Simulation summary

Formula; Case; Functional; Remark; Monolayer thickness (from the uncoated surface's top atom to the molecules', not counting H) [Å]
pristine m-WO₃(001); ordered monolayer of the carboxylic acid C8H8O2 (R-COOH → RCOO* + H*, R = benzyl, H* on a surface anion), 1.84 molecules per nm², 1 per cell; rev-vdW-DF2; "this kind of calculation missed its lab check; protons moved, so the layer isn't quite the equation's product"; 3.4
bare AlN(101̄0) surface; ordered monolayer of the phosphonic acid C6H2F5O3P (R-PO(OH)2 → RPO3H* + H*, R = pentafluorophenyl, H* on a surface anion), 3.24 molecules per nm², 2 per cell; rev-vdW-DF2; "this kind of calculation missed its lab check; protons moved, so the layer isn't quite the equation's product"; 7.7